DFT results

According to LAK on r²SCAN geometries, a Zn atom (bonded to 4 O; 3.91 Å from the defect) at an O vacancy holding two H (charge 0; as two H on metals; the missing O was bonded to 2 In, 1 Ga and 1 Zn; nearest metals Ga at 1.8 Å, In at 2.2 Å, In at 2.3 Å, Zn at 2.3 Å and In at 3.6 Å) in InGaZnO4 (amorphous, quench rate = 270 K/ps) (remark: such values missed their lab check; a learned potential made the glass) has a C_Q(⁶⁷Zn) of 27.9 MHz.